Calculated properties

sublimation 1/3 Sn3(Me)6S3(s) → SnC2H6S(g), P43212 molecular crystal, primitive cell of 4 formula units
functional: PBE0-D4//rev-vdW-DF2
remark: the same calculation in rev-vdW-DF2 missed its lab check on differences between like compounds
latent heat of sublimation at 298 K: 220.3 kJ/mol

sublimation Fe2(C4H14NSi2)4(s) → Fe2(C4H14NSi2)4(g) (C4H14NSi2 has SMILES C[SiH](C)[N-][SiH](C)C), 1 formula unit per primitive cell of the P-1 molecular crystal
functional: r2SCAN-D4//rev-vdW-DF2
remark: the same calculation in rev-vdW-DF2 missed its lab check on differences between like compounds; the crystal's bond lengths may be wrong, to judge by measurements
latent heat of sublimation at 298 K: 144.1 kJ/mol

sublimation 1/2 Li2(hmds)2(C4H10O)2(s) → LiC10H28NOSi2(g) (C4H10O has SMILES CCOCC), crystal of discrete molecules packed in P-4n2, 2 f.u. in the primitive cell
functional: PBE0-D4//rev-vdW-DF2
remark: the same calculation in rev-vdW-DF2 missed its lab check on differences between like compounds
latent heat of sublimation at 298 K: 141.2 kJ/mol

solid Ca(C14H23)2(thf) (C14H23 has SMILES CC(C)c1cc(C(C)C)c(C(C)C)[cH-]1), molecular solid, C2/c, 2 f.u. per primitive cell, assumed isostructural with the strontium analogue
functional: PBE0-D4//rev-vdW-DF2
remark: the same calculation in rev-vdW-DF2 missed its lab check on differences between like compounds
latent heat of sublimation at 298 K: 140.4 kJ/mol

solid-phase Ti(C12H23P)2Cl4 (with C12H23P given by the SMILES C1CCC(PC2CCCCC2)CC1), crystal of discrete molecules packed in P21/c, 2 f.u. in the primitive cell
functional: r2SCAN-D4//rev-vdW-DF2
remark: the same calculation in rev-vdW-DF2 missed its lab check on differences between like compounds
latent heat of sublimation at 298 K: 176.1 kJ/mol